compound  symmetry  case  method  result
TiIrPdCu (110)  F-43m  10.7 Å thick film  TASK  work function 4.24 eV
Sc2Ge3S3Te3  R3m  -  rVV10  lattice constant a 3.952 Å; lattice constant c 63.36 Å
ScZnIn2  -  (001) film, film thickness ca. 7 Å, {0001} surface in the underlying hexagonal setting, Mg substitution at the outermost In positions  TM  work function 3.76 eV
Co5PtNi2  Cm  -  r2SCAN  density of states within about 0.4 eV of the Fermi level 0.943 states/eV per atom; spin polarisation near the Fermi level -69.25 %; largest spin moment on one atom 2.024 μB